- rhombohedral CsRbO6Cl2 [#160]: LDA (remark: doubtful: it includes the strain energy of another functional's geometry) mixing enthalpy with respect to R3m RbO3Cl and R3m CsO3Cl 6.520 meV atom⁻¹